Computed values

- tetragonal Nb4Co3Ir [No. 139]: DFT-r2SCAN calculated Eg 0.0 eV
- InPO2 [R-3m]: DFT-HSE06 calculated Eg 0.0 eV
- rhombohedral MgCdSeTe [No. 160], at a pressure of 4 GPa: DFT-HSE06 calculated Eg 2.0 eV
- ZnTe, +4.5% shear deformation between [110] and [001]: vdW-DF3-opt2 calculated Eg 0.9 eV; vs lab value: unstrained ZnTe (F-43m): band gap 2.26 eV (298 K)